Compound & Symmetry & Theory & Result \\
\hline
Y2ZrInN & P4/mmm, tetragonal & r2SCAN & main component V_zz of the EFG tensor at Y -11.5 ×10²¹ V/m²; η of the EFG at Y 0.33; main component V_zz of the EFG tensor at Zr -22.2 ×10²¹ V/m²; η of the EFG at Zr 0.00; Zr NQCC (absolute value) 94.7 MHz; highest pure quadrupole resonance frequency of zirconium 28.4 MHz \\
CsKSeS & P3m1, trigonal & r2SCAN+rVV10 & main component V_zz of the EFG tensor at Cs -2.58 ×10²¹ V/m²; η of the EFG at Cs 0.00; Cs NQCC (absolute value) 0.214 MHz; highest pure quadrupole resonance frequency of cesium 0.046 MHz; main component V_zz of the EFG tensor at K 0.87 ×10²¹ V/m²; η of the EFG at K 0.00 \\
C22H16N2O12 & P-1 & r2SCAN+rVV10 & main component V_zz of the EFG tensor at N 1.97 ×10²¹ V/m²; η of the EFG at N 0.38; N NQCC (absolute value) 0.973 MHz; highest pure quadrupole resonance frequency of nitrogen 0.823 MHz \\
Ce2SiS5 & P2_1/c, monoclinic & r2SCAN & main component V_zz of the EFG tensor at Si -1.93 ×10²¹ V/m²; η of the EFG at Si 0.79 \\
CdZn3S4 & P-43m & r2SCAN & main component V_zz of the EFG tensor at Cd 0.00 ×10²¹ V/m²; main component V_zz of the EFG tensor at Zn -1.59 ×10²¹ V/m²; η of the EFG at Zn 0.00; Zn NQCC (absolute value) 4.70 MHz; highest pure quadrupole resonance frequency of zinc 1.41 MHz; main component V_zz of the EFG tensor at S -1.75 ×10²¹ V/m² \\
La2Pt15Ag2 & R-3m, rhombohedral & r2SCAN & main component V_zz of the EFG tensor at La 11.8 ×10²¹ V/m²; η of the EFG at La 0.00; La NQCC (absolute value) 58.7 MHz; highest pure quadrupole resonance frequency of lanthanum 12.6 MHz; main component V_zz of the EFG tensor at Ag 8.99 ×10²¹ V/m²; η of the EFG at Ag 0.00 \\
Sc6Ir5Zn & Immm & r2SCAN & main component V_zz of the EFG tensor at Zn -1.54 ×10²¹ V/m²; η of the EFG at Zn 0.10; Zn NQCC (absolute value) 4.55 MHz; highest pure quadrupole resonance frequency of zinc 1.36 MHz \\
AgGeTe2 & Pmn2_1, orthorhombic & r2SCAN+rVV10 & main component V_zz of the EFG tensor at Ag 5.98 ×10²¹ V/m²; η of the EFG at Ag 0.01; main component V_zz of the EFG tensor at Ge -8.22 ×10²¹ V/m²; η of the EFG at Ge 0.37; Ge NQCC (absolute value) 39.0 MHz; highest pure quadrupole resonance frequency of germanium 6.42 MHz \\
KPbVO4 & Pnma, orthorhombic & r2SCAN & main component V_zz of the EFG tensor at V -1.22 ×10²¹ V/m²; η of the EFG at V 0.14; V NQCC (absolute value) 1.53 MHz; highest pure quadrupole resonance frequency of vanadium 0.327 MHz \\
La4RhPt2 & C2/m, monoclinic & r2SCAN & main component V_zz of the EFG tensor at Rh -11.1 ×10²¹ V/m²; η of the EFG at Rh 0.65 \\
Sr3Co(CN)3 & P6_3/m, hexagonal & r2SCAN & main component V_zz of the EFG tensor at Sr 6.32 ×10²¹ V/m²; η of the EFG at Sr 0.41; Sr NQCC (absolute value) 46.6 MHz; highest pure quadrupole resonance frequency of strontium 7.66 MHz; main component V_zz of the EFG tensor at Co 0.94 ×10²¹ V/m²; η of the EFG at Co 0.00 \\
CoNi2 & C2/m & r2SCAN & main component V_zz of the EFG tensor at Co 1.55 ×10²¹ V/m²; η of the EFG at Co 0.41; Co NQCC (absolute value) 15.7 MHz; highest pure quadrupole resonance frequency of cobalt 3.31 MHz \\